Computed values

With r2SCAN+U shifted to the HSE06 gap, we obtain for tetragonal Ca2MnO4 (space group I4_1/acd, No. 142) a computed absorption onset relative to the band gap of 0.22 eV, a photon energy hν at the 10 per micron onset of direct absorption of 3.49 eV, an optical absorption coefficient for vertical transitions at a wavelength of 589 nm of 0.00 per μm and an ideal solar conversion efficiency of a 0.5 micron thick PV cell without phonon-assisted absorption of 5.2 %.

With r2SCAN+U shifted to the HSE06 gap, we obtain for LiGaCrO4 (space group C2/c) a computed absorption onset relative to the band gap of 0.12 eV, a photon energy hν at the 10 per micron onset of direct absorption of 2.52 eV, an optical absorption coefficient for vertical transitions at a wavelength of 589 nm of 0.00 per μm and an ideal solar conversion efficiency of a 0.5 micron thick PV cell without phonon-assisted absorption of 15.4 %.

Calculations on Na-ordered P2-NaCo2O4 (space group Pmmn) with r2SCAN+U shifted to the HSE06 gap yield a computed absorption onset relative to the band gap of 0.07 eV, a photon energy hν at the 10 per micron onset of direct absorption of 2.86 eV, an optical absorption coefficient for vertical transitions at a wavelength of 589 nm of 0.00 per μm and an ideal solar conversion efficiency of a 0.5 micron thick PV cell without phonon-assisted absorption of 14.1 %.

Calculations on hexagonal Li2Sr2AsP (space group P-6m2, No. 187) with r2SCAN shifted to the HSE06 gap yield a computed absorption onset relative to the band gap of 0.13 eV, a photon energy hν at the 10 per micron onset of direct absorption of 2.86 eV, an optical absorption coefficient for vertical transitions at a wavelength of 589 nm of 1.2 per μm and an ideal solar conversion efficiency of a 0.5 micron thick PV cell without phonon-assisted absorption of 19.0 %.

With r2SCAN shifted to the HSE06 gap with spin–orbit coupling, we obtain for hexagonal Li2Ba2BiP (space group P-6m2, No. 187) a computed absorption onset relative to the band gap of 0.43 eV, a photon energy hν at the 10 per micron onset of direct absorption of 1.76 eV, an optical absorption coefficient for vertical transitions at a wavelength of 589 nm of 19 per μm and an ideal solar conversion efficiency of a 0.5 micron thick PV cell without phonon-assisted absorption of 16.3 %.

With r2SCAN+rVV10 shifted to the HSE06 gap, we obtain for Bi2ZnTiO6 (space group P4mm) a computed absorption onset relative to the band gap of 1.47 eV, a photon energy hν at the 10 per micron onset of direct absorption of 4.38 eV, an optical absorption coefficient for vertical transitions at a wavelength of 589 nm of 0.00 per μm and an ideal solar conversion efficiency of a 0.5 micron thick PV cell without phonon-assisted absorption of 0.5 %.

With r2SCAN+rVV10 shifted to the HSE06 gap, we obtain for monoclinic Tl3Sr2US6 (space group C2/m, No. 12) a computed absorption onset relative to the band gap of 0.59 eV, a photon energy hν at the 10 per micron onset of direct absorption of 3.17 eV, an optical absorption coefficient for vertical transitions at a wavelength of 589 nm of 0.00 per μm and an ideal solar conversion efficiency of a 0.5 micron thick PV cell without phonon-assisted absorption of 6.0 %.

Calculations on rhombohedral Ba2BiAt (space group R-3m, No. 166) with r2SCAN shifted to the HSE06 gap with spin–orbit coupling yield a computed absorption onset relative to the band gap of 0.22 eV, a photon energy hν at the 10 per micron onset of direct absorption of 1.74 eV, an optical absorption coefficient for vertical transitions at a wavelength of 589 nm of 17 per μm and an ideal solar conversion efficiency of a 0.5 micron thick PV cell without phonon-assisted absorption of 24.5 %.

Calculations on monoclinic K2UO2Se2 (space group C2/m, No. 12) with r2SCAN shifted to the HSE06 gap yield a computed absorption onset relative to the band gap of 0.08 eV, a photon energy hν at the 10 per micron onset of direct absorption of 2.40 eV, an optical absorption coefficient for vertical transitions at a wavelength of 589 nm of 0.00 per μm and an ideal solar conversion efficiency of a 0.5 micron thick PV cell without phonon-assisted absorption of 15.4 %.

With r2SCAN+rVV10 shifted to the HSE06 gap, we obtain for monoclinic La2AsN (space group P2/c, No. 13) a computed absorption onset relative to the band gap of 0.05 eV, a photon energy hν at the 10 per micron onset of direct absorption of 1.63 eV, an optical absorption coefficient for vertical transitions at a wavelength of 589 nm of 21 per μm and an ideal solar conversion efficiency of a 0.5 micron thick PV cell without phonon-assisted absorption of 22.9 %.

With r2SCAN+U+rVV10 shifted to the HSE06 gap, we obtain for rhombohedral NaTl2VBr6 (space group R-3, No. 148) a computed absorption onset relative to the band gap of 0.25 eV, a photon energy hν at the 10 per micron onset of direct absorption of 4.35 eV, an optical absorption coefficient for vertical transitions at a wavelength of 589 nm of 0.00 per μm and an ideal solar conversion efficiency of a 0.5 micron thick PV cell without phonon-assisted absorption of 9.3 %.

Calculations on HgCd4Te5 (space group R3m) with r2SCAN+rVV10 shifted to the HSE06 gap yield a computed absorption onset relative to the band gap of 0.05 eV, a photon energy hν at the 10 per micron onset of direct absorption of 2.38 eV, an optical absorption coefficient for vertical transitions at a wavelength of 589 nm of 6.0 per μm and an ideal solar conversion efficiency of a 0.5 micron thick PV cell without phonon-assisted absorption of 30.2 %.

With r2SCAN+rVV10 shifted to the HSE06 gap, we obtain for CsInPo2 (space group I4/mcm) a computed absorption onset relative to the band gap of 0.39 eV, a photon energy hν at the 10 per micron onset of direct absorption of 2.24 eV, an optical absorption coefficient for vertical transitions at a wavelength of 589 nm of 3.9 per μm and an ideal solar conversion efficiency of a 0.5 micron thick PV cell without phonon-assisted absorption of 19.1 %.

Calculations on Cs2LiGaAs2 (space group Ibam) with r2SCAN+rVV10 shifted to the HSE06 gap yield a computed absorption onset relative to the band gap of 0.30 eV, a photon energy hν at the 10 per micron onset of direct absorption of 2.56 eV, an optical absorption coefficient for vertical transitions at a wavelength of 589 nm of 1.3 per μm and an ideal solar conversion efficiency of a 0.5 micron thick PV cell without phonon-assisted absorption of 18.0 %.

With r2SCAN shifted to the HSE06 gap, we obtain for YMoN3 (space group Cmcm) a computed absorption onset relative to the band gap of 0.43 eV, a photon energy hν at the 10 per micron onset of direct absorption of 2.90 eV, an optical absorption coefficient for vertical transitions at a wavelength of 589 nm of 2.4 per μm and an ideal solar conversion efficiency of a 0.5 micron thick PV cell without phonon-assisted absorption of 17.8 %.

With r2SCAN shifted to the HSE06 gap, we obtain for orthorhombic TlCuHfSeS2 (space group Cmcm, No. 63) a computed absorption onset relative to the band gap of 0.23 eV, a photon energy hν at the 10 per micron onset of direct absorption of 2.79 eV, an optical absorption coefficient for vertical transitions at a wavelength of 589 nm of 2.7 per μm and an ideal solar conversion efficiency of a 0.5 micron thick PV cell without phonon-assisted absorption of 23.3 %.

Calculations on Dy3NSe3 (space group Pnma) with r2SCAN shifted to the HSE06 gap (remark: 4f levels left out) yield a computed absorption onset relative to the band gap of 0.37 eV, a photon energy hν at the 10 per micron onset of direct absorption of 2.98 eV, an optical absorption coefficient for vertical transitions at a wavelength of 589 nm of 0.065 per μm and an ideal solar conversion efficiency of a 0.5 micron thick PV cell without phonon-assisted absorption of 13.5 %.

With r2SCAN+rVV10 shifted to the HSE06 gap, we obtain for rhombohedral Tl4Tb3TmS8 (space group R-3m, No. 166) (remark: 4f levels left out) a computed absorption onset relative to the band gap of 1.22 eV, a photon energy hν at the 10 per micron onset of direct absorption of 3.72 eV, an optical absorption coefficient for vertical transitions at a wavelength of 589 nm of 0.00 per μm and an ideal solar conversion efficiency of a 0.5 micron thick PV cell without phonon-assisted absorption of 1.7 %.

Calculations on CdI2-type GeI2 with r2SCAN+rVV10 shifted to the HSE06 gap yield a computed absorption onset relative to the band gap of 0.20 eV, a photon energy hν at the 10 per micron onset of direct absorption of 3.02 eV, an optical absorption coefficient for vertical transitions at a wavelength of 589 nm of 0.00 per μm and an ideal solar conversion efficiency of a 0.5 micron thick PV cell without phonon-assisted absorption of 7.7 %.

Calculations on monoclinic NaBaUN3 (space group C2/c, No. 15) with r2SCAN shifted to the HSE06 gap yield a computed absorption onset relative to the band gap of 0.37 eV, a photon energy hν at the 10 per micron onset of direct absorption of 2.71 eV, an optical absorption coefficient for vertical transitions at a wavelength of 589 nm of 0.00 per μm and an ideal solar conversion efficiency of a 0.5 micron thick PV cell without phonon-assisted absorption of 12.5 %.

Calculations on tetragonal BeCdSn2As4 (space group I-42m, No. 121) with r2SCAN+rVV10 shifted to the HSE06 gap yield a computed absorption onset relative to the band gap of 0.08 eV, a photon energy hν at the 10 per micron onset of direct absorption of 1.84 eV, an optical absorption coefficient for vertical transitions at a wavelength of 589 nm of 20 per μm and an ideal solar conversion efficiency of a 0.5 micron thick PV cell without phonon-assisted absorption of 20.5 %.

Calculations on monoclinic Cs3Rb2NpS6 (space group C2/m, No. 12) with r2SCAN+rVV10 shifted to the HSE06 gap yield a computed absorption onset relative to the band gap of 0.43 eV, a photon energy hν at the 10 per micron onset of direct absorption of 2.35 eV, an optical absorption coefficient for vertical transitions at a wavelength of 589 nm of 0.15 per μm and an ideal solar conversion efficiency of a 0.5 micron thick PV cell without phonon-assisted absorption of 13.9 %.

Calculations on monoclinic MgNb2Rh3Sb3 (space group Cc, No. 9) with r2SCAN shifted to the HSE06 gap yield a computed absorption onset relative to the band gap of 0.39 eV, a photon energy hν at the 10 per micron onset of direct absorption of 2.10 eV, an optical absorption coefficient for vertical transitions at a wavelength of 589 nm of 10 per μm and an ideal solar conversion efficiency of a 0.5 micron thick PV cell without phonon-assisted absorption of 22.3 %.

Calculations on monoclinic Li3USn2S6 (space group C2/m, No. 12) with r2SCAN shifted to the HSE06 gap yield a computed absorption onset relative to the band gap of 0.22 eV, a photon energy hν at the 10 per micron onset of direct absorption of 2.25 eV, an optical absorption coefficient for vertical transitions at a wavelength of 589 nm of 6.8 per μm and an ideal solar conversion efficiency of a 0.5 micron thick PV cell without phonon-assisted absorption of 24.8 %.

Calculations on orthorhombic Na2Ga3Sb3 (space group Pnma, No. 62) with r2SCAN+rVV10 shifted to the HSE06 gap yield a computed absorption onset relative to the band gap of 0.31 eV, a photon energy hν at the 10 per micron onset of direct absorption of 1.79 eV, an optical absorption coefficient for vertical transitions at a wavelength of 589 nm of 26 per μm and an ideal solar conversion efficiency of a 0.5 micron thick PV cell without phonon-assisted absorption of 21.5 %.

With r2SCAN+rVV10 shifted to the HSE06 gap, we obtain for rhombohedral CrSiS3 (space group R-3, No. 148) a computed absorption onset relative to the band gap of 0.04 eV, a photon energy hν at the 10 per micron onset of direct absorption of 2.66 eV, an optical absorption coefficient for vertical transitions at a wavelength of 589 nm of 0.00 per μm and an ideal solar conversion efficiency of a 0.5 micron thick PV cell without phonon-assisted absorption of 11.7 %.

Calculations on C6H4Cl2N2O2 (space group P21/c) with r2SCAN+rVV10 shifted to the HSE06 gap yield a computed absorption onset relative to the band gap of 0.09 eV, a photon energy hν at the 10 per micron onset of direct absorption of 2.69 eV, an optical absorption coefficient for vertical transitions at a wavelength of 589 nm of 0.00 per μm and an ideal solar conversion efficiency of a 0.5 micron thick PV cell without phonon-assisted absorption of 9.0 %.

Calculations on tetragonal BaS2 (space group I4/mcm, No. 140) with r2SCAN+rVV10 shifted to the HSE06 gap yield a computed absorption onset relative to the band gap of 0.54 eV, a photon energy hν at the 10 per micron onset of direct absorption of 3.52 eV, an optical absorption coefficient for vertical transitions at a wavelength of 589 nm of 0.00 per μm and an ideal solar conversion efficiency of a 0.5 micron thick PV cell without phonon-assisted absorption of 4.3 %.

Calculations on monoclinic BaCaTe2 (space group C2/m, No. 12) with r2SCAN+rVV10 shifted to the HSE06 gap yield a computed absorption onset relative to the band gap of 0.57 eV, a photon energy hν at the 10 per micron onset of direct absorption of 3.05 eV, an optical absorption coefficient for vertical transitions at a wavelength of 589 nm of 0.00 per μm and an ideal solar conversion efficiency of a 0.5 micron thick PV cell without phonon-assisted absorption of 6.1 %.

With r2SCAN shifted to the HSE06 gap, we obtain for Ba2LaRuO6 (space group C2/m) a computed absorption onset relative to the band gap of 0.60 eV, a photon energy hν at the 10 per micron onset of direct absorption of 3.09 eV, an optical absorption coefficient for vertical transitions at a wavelength of 589 nm of 0.00 per μm and an ideal solar conversion efficiency of a 0.5 micron thick PV cell without phonon-assisted absorption of 4.4 %.

With r2SCAN+rVV10 shifted to the HSE06 gap, we obtain for rhombohedral GdBiTe3 (space group R3m, No. 160) a computed absorption onset relative to the band gap of 0.00 eV, a photon energy hν at the 10 per micron onset of direct absorption of 1.70 eV, an optical absorption coefficient for vertical transitions at a wavelength of 589 nm of 26 per μm and an ideal solar conversion efficiency of a 0.5 micron thick PV cell without phonon-assisted absorption of 32.6 %.

With r2SCAN shifted to the HSE06 gap, we obtain for RbNiRhS3 (space group P21/m) a computed absorption onset relative to the band gap of 0.33 eV, a photon energy hν at the 10 per micron onset of direct absorption of 2.25 eV, an optical absorption coefficient for vertical transitions at a wavelength of 589 nm of 3.3 per μm and an ideal solar conversion efficiency of a 0.5 micron thick PV cell without phonon-assisted absorption of 17.0 %.